Simulation summary

| Crystal | Case | Functional | Remark | ML thickness (top atom of uncoated substrate to top atom of film, leaving out H) [Å] |
|---|---|---|---|---|
| clean copper (110) surface | ordered monolayer of the amine C10H6F17N (R-NH2 → RNH2*, R = 1H,1H,2H,2H-perfluorodecyl), Γ = 3.72 molecules nm⁻², 2/cell | rev-vdW-DF2 | this kind of calculation missed its lab check | 14.4 |
| clean (110) facet of RuAl | ordered monolayer of the carboxylic acid C12H24O2 (R-COOH → RCOO* + ½ H2, R = undecyl), Γ = 3.99 molecules nm⁻², 1/cell | rev-vdW-DF2 | this kind of calculation missed its lab check; r2SCAN+rVV10's magnetism here may be an artefact | 13.4 |
| clean aluminum (111) surface | ordered monolayer of the amine C8H19N (R-NH2 → RNH2*, R = octyl), Γ = 3.63 molecules nm⁻², 1/cell | rev-vdW-DF2 | this kind of calculation missed its lab check | 8.8 |
| clean platinum (111) surface | ordered monolayer of the sulfonic acid C8H18O3S (R-SO3H → RSO3* + ½ H2, R = octyl), Γ = 3.75 molecules nm⁻², 1/cell | rev-vdW-DF2 | this kind of calculation missed its lab check | 10.2 |